Simulation summary

| Crystal | Space group | System | Functional | Remark | Result |
|---|---|---|---|---|---|
| α-trisilicon tetranitride | P31c, trigonal | Zn at an interstitial site (Zn_{i}) | hybrid DFT (HSE06) | a lower state may be missing; the guest may have taken a host atom's site; the carriers may be the host's own; a charge may not be stable; the host's gap may be too narrow; this method missed its lab check | (3−/4−) thermodynamic transition level above the valence band edge 5.65 eV; (3−/4−) thermodynamic transition level below the conduction band edge 0.49 eV |
| Al/Al(111), single adatom at an A-type step with alternating Al and Si edge atoms | - | - | transition-state theory on RPBE with r2SCAN+rVV10's prefactor | the same calculation in r2SCAN+rVV10 missed its lab check on barriers; the adatom is metastable, as it's lower once it enters or rearranges the surface; the added element's arrangement is assumed; the prefactor is assumed, and may be tenfold off; only a scale, as the barrier is under 3 kT | step-edge exchange rate per path for adatom descent at 25 °C 1.2e+12 s⁻¹; step-edge exchange rate per path for adatom descent at 100 °C 1.5e+12 s⁻¹; step-edge exchange rate per path for adatom descent at 250 °C 1.9e+12 s⁻¹; step-edge exchange rate per path for adatom descent at 400 °C 2.1e+12 s⁻¹ |
| gaseous MoO2Me⁻ | - | triplet, anion of: methyldioxomolybdenum | PBE0-D3(BJ)//ωB97X-D3(BJ) | the singlet is spin-contaminated, so the true gap may differ much; a ground state's spin is unsure | singlet energy relative to the triplet (without ZPE) 0.17 eV |
| H_i in amorphous InGaZnO4 with a low mass density of 4.75 g/cm³ | - | N = 168 atoms, sample 6 | hybrid DFT (HSE06) | a learned potential made the glass; the activation energy is too high, to judge by measurements | activation energy for long-range migration out of the deepest trap site, charge +1 1.45 eV |
| GaN(0001), with three Cl for every four top Ga atoms | - | reaction Ga* + Cl* + CH4(g) → Ga(CH3)* + HCl(g) at a top Ga atom (originally bonded to 3 N and 2 Cl), surface area of 1.05 nm² per cell | ωB97M-V//r2SCAN+rVV10 | not checked against measurements; the polar slab has an unscreened field | ligand uptake energy (negative = exothermic) 1.27 eV |
| the aqueous equilibrium [ZrCl3(H2O)4]⁺ + Cl⁻ ⇌ [ZrCl4(H2O)2] + 2 H2O | - | - | r2SCAN-D4/SMD//B3LYP-D4 with 12 explicit outer waters | the same calculation in ωB97M-V/SMD missed its lab check; the method's mean absolute error on like measurements is 1.9 log units | log10 of the stability constant at 25 °C -5.0 |
| free-standing (01-11) film of 6 cation layers cut from hexagonal (P-3m1) La2O3 | - | indices based on a 3.9 × 3.9 × 6.1 Å unit cell, bare surfaces | r2SCAN+rVV10 | not checked against measurements | surface stress σs parallel to the 3.93 Å side of the cell (+ tensile, − compressive) 1.98 N/m; surface stress σs perpendicular to the 3.93 Å cell vector (negative if compressive) 1.12 N/m; shear surface stress abs(f12) (axis 1 along the 3.93 Å lattice vector) 0.00 N/m |
| wurtzite AlN doped with 33.3% Yb on the cation sites | - | fully relaxed Al32Yb16N48 supercell, one special quasi-random structure | hybrid DFT (HSE06) | this method missed its lab check; 4f levels left out | calculated bandgap (counting any defect levels) 4.16 eV |
| splitting of adsorbed SiBr3I into adsorbed SiBr2I and one bromine adatom on the silicon-terminated (10-11) plane of hexagonal MoSi2 | - | - | rev-vdW-DF2 | this method missed its lab check; the surface itself rearranges | energy barrier for the surface reaction from the adsorbed initial state 0.48 eV; ETS relative to the gas-phase reactant -0.13 eV |
| a-In-Ga-O (cation ratio In:Ga = 2:1) | - | In atom (bonded to 6 O; 3.98 Å from the defect) at an O vacancy holding one H (charge +1; as H on metal; the missing O was bonded to 1 In and 2 Ga; nearest metals Ga at 2.1 Å, Ga at 2.5 Å, In at 3.1 Å, Ga at 3.2 Å and Ga at 3.6 Å) | DFT (r2SCAN) | not checked against measurements; a learned potential made the glass; without the cell's charged background, about 0.2 eV higher per unit of positive charge; with the core hole its sign may differ | initial-state ΔBE(In 1s) vs. the In mean in the defect-free film -0.01 eV; ΔEB(In 1s, initial state) with respect to the same site in the defect-free cell 0.04 eV |
| pristine (-111) facet of m-HfO2 | - | surface Hf atom (bonded to 6 O, and to O of the adsorbate; 1.3 Å below the adsorbate-free surface's top heavy atom) beside the adsorbed product of the step MoO2Cl2 → MoO2Cl* + Cl*, adsorbed at an areal density of 0.76/nm² | PBEsol ΔSCF on r2SCAN+rVV10 geometries | its lab check passed, but had no case like this; the product may have lower forms; less sure for a transition metal in a compound | ΔEB(Hf 4f7/2) relative to the substrate line 0.21 eV |
| LuRu3B2 | P6/mmm | - | TASK | not checked against measurements; the lattice has imaginary phonons at 295 K in one or more functionals | combined area of the spin-up and spin-down Fermi surfaces 27.8 Å⁻²; Fermi velocity averaged over the Fermi surface 4.95 ×10⁵ m/s; density of states at the Fermi level 0.556 states/(eV atom) |